compound & symmetry & case & method & result \\
\hline
hexagonal tungsten dinitride (WN₂) & P6₄22, hexagonal & niobium substituting for tungsten & the study of a defect (r2SCAN, against HSE06's band edges) & E_form (mid-gap Fermi level, growth conditions favoring the defect) 1.57 eV \\
pyrochlore Sc2Si2O7 & Fd-3m & interstitial Co & the study of a defect (r2SCAN, against HSE06's band edges) & E_form (mid-gap Fermi level, growth conditions favoring the defect) 4.47 eV; interstitial E_f at EF = Eg/2 (elemental chemical potential) 4.47 eV \\